First-principles data

Task: estimate the r2SCAN result for the (101) surface of PtS (P42/m) (ending in Pt over 2 S, from the bulk band edges).
Answer: electron affinity 5.04 eV

Task: estimate the r2SCAN result for an Y5Ir2O12(001) slab (C2/m) (top layer a half layer of Ir, then 2 O).
Answer: mean in-plane tensile surface stress 4.6 N/m